Calculated properties

| Formula | Symmetry | Case | Functional | Remark | Result |
|---|---|---|---|---|---|
| GaN(10$\bar{1}$0) (clean surface) | - | etch step PF3(g) → F (on 1 Ga) + PF2 (on 1 Ga and 1 N), with the surface's Ga-N formed, and Ga-N parted (PF3 breaking its P-F bond), 0.99 nm² surface cell | HSE06-D3(BJ)//r2SCAN+rVV10 | not checked against measurements | reaction energy ΔE$_r$ (product relative to isolated reactants) -2.21 eV |
| copper dialuminide | I4/mcm, tetragonal | pair of substitutional tungsten (replacing aluminum) and interstitial oxygen atoms, θ-type cell of 96 sites, r = 3.90 Å, zero common host neighbours, 4 Al around O | RPBE on rescaled r2SCAN geometries | not checked against measurements; the interaction reaches far, so further shells and periodic images may matter | binding energy of the complex (positive if association is favoured) -0.093 eV |
| the reaction CH3CHCH2* → CH3CHCH* + H* on Ir(100) | - | - | harmonic transition-state theory on r2SCAN+rVV10//rev-vdW-DF2 | the same calculation in rev-vdW-DF2 missed its lab check on barriers | base-10 logarithm of the forward reaction rate constant in s⁻¹ at 200 °C 11.4; base-10 logarithm of the forward reaction rate constant in s⁻¹ at 300 °C 11.7; base-10 logarithm of the forward reaction rate constant in s⁻¹ at 400 °C 12.0; log10 k$_b$ (s⁻¹ per site, unit coverages) at 300 °C 6.3; log10 of the reaction probability per incident gas molecule at 300 °C 0.0 |
| P21/c HfO$_2$ co-doped with 6.25% La on the cation sublattice and 3.12% H on the anion sublattice | - | no applied stress, one SQS realization with cell contents Hf$_{30}$La$_2$O$_{62}$H$_2$ | LDA | not checked against measurements | energy difference from the polar Pca2_1 phase, E − E(Pca2_1) -18.8 meV per formula unit |
| gas-phase reaction GeH$_4$ + HN(CH$_3$)$_2$ → GeH$_3$N(CH$_3$)$_2$ + H$_2$ | - | - | ωB97X-D3(BJ) | - | entropy of activation at 298 K and 1 bar (singlet pathway, from separated reactants) -143.0 J/(mol K); zero-point energy correction to the activation enthalpy from separated reactants (singlet pathway) -8.1 kJ/mol |
| zincite (zinc oxide) | - | Ag–vacancy complex (Ag$_{Zn}$–V$_{Zn}$), total magnetization (μB): 0 for q = -1, 1 for q = -2 | HISS + one-dimensional multiphonon theory with HSE06 coupling | a lower electronic state was found; such values missed their lab check badly, and real capture can be far faster | direct non-radiative multiphonon capture cross-section for electrons at 300 K, defect initially in charge state -1 1.5e-21 cm² |
| LaAlO$_3$ with an amorphous structure | - | one Kr atom, at the bottleneck in one periodic cell, closest contact 2.56 Å between Kr of the gas and O of the glass, opening centred 1.81 Å from the nearest atom of the undisturbed structure | rev-vdW-DF2 on r2SCAN+rVV10 geometries | not checked against measurements; a learned potential made the glass; bonds of the glass change; what the saddle joins is unconfirmed; the barrier is only a lower bound for its path; a lower path may be missing | activation energy of permeability (peak of the lowest-barrier path across the glass, gas-phase reference) 3.45 eV; diffusion energy barrier ΔE$_{diff}$ (top of the easiest pathway through the glass, with the lowest-energy site as zero) 2.27 eV |
| orthorhombic antipolar HfO$_2$ (space group No. 61, Pbca) containing lanthanum on 6.25% and tantalum on 6.25% of its cation sites | - | on a (001) polar-phase template at -2% epitaxial strain, in its own energetically favored orientation, one Hf$_{28}$La$_2$Ta$_2$O$_{64}$ quasirandom configuration | r2SCAN+rVV10 | not checked against measurements | shortest lattice parameter of the pseudocubic cell 4.957 Å; second-longest pseudocubic lattice parameter 5.150 Å; long-axis lattice parameter of the pseudocubic cell 5.247 Å |
| V_In near the In$_{0.5}$Ga$_{0.5}$As/InP(001) interface, with the In$_{0.5}$Ga$_{0.5}$As pseudomorphic | - | depth 5.1 Å in In$_{0.5}$Ga$_{0.5}$As from interface 1, 4 As nearest neighbours | TASK | one site in one model; one charge is only metastable; the defect moves or rebonds away from this site; not converged with the cell's size; the same calculation in HSE06 missed its lab check | thermodynamic charge transition level ε(+3/+1) referenced to the In$_{0.5}$Ga$_{0.5}$As valence band maximum -0.14 eV; thermodynamic charge transition level ε(+2/+1) referenced to the In$_{0.5}$Ga$_{0.5}$As valence band maximum -0.40 eV |
| low-cristobalite SiO$_2$(101) (single-silanol coverage: 4.9 nm⁻²) | - | band of the O-H stretch of OH bonded to Si (one mode per cell) at the reacting site before the step In-O-H* + HfCl4 → In-O-HfCl3* + HCl (earlier: InMe3 binds at O-H and loses Me as CH4, then H2O replaces the grafted group's Me with OH, releasing CH4 (twice)), cell area 1.6 nm² | r2SCAN+rVV10 | - | mean bond distance of the stretching bonds 0.962 Å; longitudinal interatomic force constant (Cartesian IFC) of the bond 49.7 eV/Å² |
| gaseous PdCpF | - | name: (cyclopentadienyl)fluoropalladium | G0W0@ωB97X-D3(BJ)//ωB97X-D3(BJ) | not checked against measurements; a ground state's spin is unsure | binding energy of occupied level 13, counted from the highest, with levels of like energy grouped 13.5 eV; binding energy of occupied level 14, counted from the highest, with levels of like energy grouped 14.2 eV; binding energy of occupied level 15, counted from the highest, with levels of like energy grouped 14.6 eV; binding energy of occupied level 16, counted from the highest, with levels of like energy grouped 14.9 eV; binding energy of occupied level 17, counted from the highest, with levels of like energy grouped 14.9 eV; binding energy of occupied level 18, counted from the highest, with levels of like energy grouped 18.6 eV |
| antipolar orthorhombic (Pbca) Hf0.75Zr0.25O2 with Gd on 6.25% of the cation sites and compensating vacancies on 1.56% of the O sites | - | stress-free, one quasi-random Hf23Zr7Gd2O63 cell | r2SCAN+rVV10 | - | effective coordination number around O 3.4; mean bond length around O 2.136 Å |
| reaction SiH3CH3* → CH3* + SiH3* on Ni-terminated δ-Ni2Si(100) (axes b < a < c) precovered with 13.4 Si per nm² | - | surface cell area 1.05 nm² | rev-vdW-DF2 | not checked against measurements; the surface itself rearranges | reaction energy for separately adsorbed reactants and products -1.29 eV |
| amorphous HfO$_2$ surface at a coverage of 6.7 F atoms per nm² | - | surface O atom (bonded to 3 Hf, and to In of the adsorbate; 3.2 Å below the adsorbate-free surface's top heavy atom) beside intact adsorbed InMe3, coverage = 0.84/nm2 | HSE06 ΔSCF on r2SCAN+rVV10 geometries | its lab check passed, but had no case like this; one small patch, and a learned potential made the glass; the surface is metastable, as it has a lower form | O 1s core ionization energy (relative to the vacuum level of the surface with no adsorbate, calibrated using one experimental peak) 536.17 eV; XPS chemical shift of O 1s from the substrate component 0.55 eV |
| a-InZnO (In:Zn = 2:1) | - | O atom (bonded to 3 In and 1 Zn; 3.99 Å from the defect) at two interstitial H from a split H2 (charge 0; as one H on metal and a hydroxyl; the metals nearest to either H are Zn at 1.6 Å, Zn at 2.4 Å, In at 2.5 Å, Zn at 2.6 Å and In at 2.7 Å) | HSE06 on r2SCAN geometries | such values missed their lab check; a learned potential made the glass | ¹⁷O NMR quadrupolar coupling parameter C_Q 2.08 MHz |
| amorphous In-Ga oxide (In:Ga = 2:1) | - | O atom (bonded to 3 In and 1 Ga; 2.96 Å from the defect) at an O vacancy (charge 0; the missing O was bonded to 2 In and 1 Ga; nearest metals In at 1.7 Å, Ga at 1.9 Å, In at 2.4 Å, In at 3.4 Å and In at 3.4 Å) | r2SCAN | not checked against measurements; a learned potential made the glass; it may ionize in a larger cell; with the core hole its sign may differ | initial-state O 1s core-level binding energy shift relative to the O average in the defect-free film 0.06 eV; initial-state contribution to the O 1s binding energy shift, referenced to the same atom with no defect present 0.11 eV |